Simulation summary

We ran r2SCAN+rVV10 on a surface N atom (bonded to 2 H and Si, and to Hf of the adsorbate; donating an H bond to N; level with the adsorbate-free surface's top heavy atom; one of 3 alike) beside the adsorbed product of the step N-H* + HfI4 → N-HfI3* + HI on (0001) face of beta-Si3N4 bearing 6.0 NH2 and 6.0 NH species per square nanometre (coverage 0.67 per nm²) (remark: the product may have lower forms) and found that its d_min(N–H) is 1.01 angstrom, its max. N-H bond distance is 1.02 angstrom, its d_N-Si is 1.75 angstrom, its N–Hf(ads) bond length is 2.37 angstrom and its H-bond distance between its own H and the accepting N atom is 2.20 angstrom.
We ran ωB97M-V//ωB97X-D3(BJ) on the gas-phase EI fragmentation pathway ZrF(OH)3 + e⁻ → Zr(OH)3 + F⁺ + 2e⁻ (remark: not checked against measurements) and found that its E_th (thermochemical, 0 K) is 24.12 eV.
We ran scalar-relativistic ωB97M-V on the germanium–antimony neutral-atom pair in isolation (lowest electronic state found, relative to the separate atoms) (remark: not checked against measurements) and found that its energy relative to the separated atoms at R = 1.3 Å is 46.56 eV, its energy relative to the separated atoms at R = 1.4 Å is 29.91 eV, its energy relative to the separated atoms at R = 1.5 Å is 18.81 eV, its energy relative to the separated atoms at R = 1.6 Å is 11.31 eV, its energy relative to the separated atoms at R = 1.8 Å is 2.844 eV and its energy relative to the separated atoms at R = 2 Å is -0.769 eV.
We ran harmonic transition-state theory on r2SCAN+rVV10//rev-vdW-DF2 on the reaction Ru(acac)* + H* → Ru* + Hacac* on Ru(10-15) (Hacac: acetylacetone (enol), acac: acetylacetonate) (remark: the same calculation in rev-vdW-DF2 missed its lab check on barriers; the saddle is only one stage's, and another may be higher; DFT didn't follow the whole path) and found that its lg(k_f/s⁻¹) at 200 °C, site-normalised, unit coverages is -7.0, its lg(k_f/s⁻¹) at 300 °C, site-normalised, unit coverages is -3.5, its lg(k_f/s⁻¹) at 400 °C, site-normalised, unit coverages is -0.9 and its lg(k_rev/s⁻¹) at 300 °C, site-normalised, unit coverages is 3.1.
When Sn_Ga in GaN (charge +1, no free-carrier scattering, 1e20 defects/cm³, averaged over directions) is calculated with PBEsol (partly with r2SCAN force constants) + T-matrix and Boltzmann transport (remark: the same calculation in r2SCAN missed its lab check on dopants that give free carriers; the defect's scattering is probably a little low), the κ_lat at 300 K with boundary scattering (L = 20 nm) is 17.7 W m-1 K-1, the κ_lat at 300 K with boundary scattering (L = 100 nm) is 43.2 W m-1 K-1 and the κ_lat at 300 K with boundary scattering (L = 1000 nm) is 89.2 W m-1 K-1.
We ran transition-state theory on rev-vdW-DF2//r2SCAN+rVV10 on the reaction N-H* + MoCl5 → N-MoCl4* + HCl at a full inhibitor layer of (dimethylamino)trimethylsilane (bound by SiMe3(NMe2) + H* → SiC3H9* + C2H7N; 2.5 per nm²), less one molecule per cell, on amorphous Si2N2O with 1.7 NH2, 3.4 OH and 3.4 NH per nm² (1.18 nm² cell, gas at 10 Pa) (remark: not checked against measurements; its edge-sharing tetrahedra may be unusually reactive; one patch of a glass that a learned potential made; the slab has a lower form; with estimated vibrations) and found that its log10 of the site-normalized net reaction rate in s⁻¹ at 250 °C, with competing channels neglected is -5.5, its log10 of the site-normalized net reaction rate in s⁻¹ at 400 °C, with competing channels neglected is -4.7 and its log10 of the site-normalized net reaction rate in s⁻¹ at 550 °C, with competing channels neglected is -4.1.
When Ba3Pt4Al4 [Cmcm] (r2SCAN structure, axes b < a < c) is calculated with HSE06, the v_F (Fermi-surface average) is 4.58 ×10⁵ m/s.
We ran PBEsol ΔSCF on r2SCAN geometries on O on Ge's site in diamond-cubic Ge [Fd-3m] (at the measured lattice, charge -2, atom: O with 2 Ge at 1.82 to 1.83 Å, part of the defect) (remark: such values missed their lab check; one k-point can split like atoms by about 0.3 eV) and found that its ΔE_B(O 1s) relative to O_i (q = 0) is -0.43 eV.
We ran harmonic transition-state theory on rev-vdW-DF2 on the O-transfer step from adsorbed HCHO to the Mo(321) surface, HCHO* → CH2* + O* (remark: this method missed its lab check on barriers) and found that its log10 of the forward rate constant in s⁻¹ at 200 °C is 11.1, its log10 of the forward rate constant in s⁻¹ at 300 °C is 11.5, its log10 of the forward rate constant in s⁻¹ at 400 °C is 11.7, its lg(k_rev/s⁻¹) at 300 °C, site-normalised, unit coverages is -1.1 and its log10 of the reactive sticking coefficient at 300 °C is 0.0.
We ran rev-vdW-DF2 on MoI4 [Cmc2_1] (remark: open d shells are described poorly without a U) and found that its energy difference E(P2/c) − E(this phase) is 0.027 eV atom⁻¹ and its energy difference E(P-31m) − E(this phase) is 0.025 eV atom⁻¹.
When the recoil ejection of O from the surface of bare α-MoO3(010) (kick along the outward normal to the O atom, which has 1 O-Mo bond to the surface and is outermost, 1.29 nm² cell at 0 K) is calculated with r2SCAN molecular dynamics (remark: not checked against measurements; may be a few % off, from the pseudopotentials; from the kinematics of one elastic head-on hit from behind, so not a sputtering threshold), the min. He ion impact energy for threshold recoil is 11.3 eV, the min. Ne ion impact energy for threshold recoil is 7.34 eV, the min. Ar ion impact energy for threshold recoil is 8.87 eV, the min. Kr ion impact energy for threshold recoil is 13.5 eV, the min. Xe ion impact energy for threshold recoil is 18.7 eV and the critical electron-beam energy for recoil ejection is 50.3 keV.
We ran rev-vdW-DF2 on the reaction WF2* + H* → WF* + HF* on Si-terminated tetragonal WSi2(112) (remark: the saddle is only one stage's, and another may be higher; DFT didn't follow the whole path) and found that its breaking W-F bond distance at the TS is 2.21 angstrom, its d_TS(F-H), forming bond is 1.24 angstrom, its magnitude of the imaginary frequency at the transition state in the rigid-slab approximation is 1180 1/cm, its q_Bader(ads) at the TS is -0.07 e and its change in forward activation energy on including zero-point energy is -0.08 eV.
When gaseous Mo(C4H6)(CO)4 (name: (butadiene)tetracarbonylmolybdenum) is calculated with ωB97M-V without VV10//ωB97X-D3(BJ) (remark: not checked against measurements), the static electronic polarizability (α_xx + α_yy + α_zz)/3 is 22.7 Å³.
When an In atom (bonded to 4 O at 2.01 to 2.12 Å) in underdense amorphous InGaZnO4 of density 4.75 g/cm³ (defect-free, quenched sample 6) is calculated with r2SCAN with semicore states (remark: such values missed their lab check, which had only other elements; a learned potential made the glass; the sign means little, as η is near 1), the C_Q(¹¹⁵In) is 314 MHz.
We ran PBEsol + transition-state theory with r2SCAN vibrations on the Lu adatom on Al/Lu-terminated L12 Al3Lu(111) (ideal cut) (remark: the same calculation in r2SCAN missed its lab check on pure metals' adatoms; this ideal face wouldn't be stable in equilibrium) and found that its log10 of the surface-defect hopping diffusivity in cm²/s at 300 °C is -5.6, its log₁₀ δD (surface mass transport, cm³/s, 100 °C, stoichiometric) is -34.7, its log₁₀ δD (surface mass transport, cm³/s, 300 °C, stoichiometric) is -25.9 and its log₁₀ δD (surface mass transport, cm³/s, 400 °C, stoichiometric) is -23.5.
We ran r2SCAN+rVV10 on oxygen-deficient ferroelectric o-phase HfO2 (Pca2_1), uncompensated, O-site vacancy fraction 1.56% ((001) film at -2% biaxial strain, Hf32O63 cell) and found that its cell volume normalized per cation site is 32.15 Å³, its mean displacement of the anions along the polar axis from the cubic fluorite positions is 0.306 angstrom and its average in-plane stress (positive = tensile, negative = compressive) is -10.5 GPa.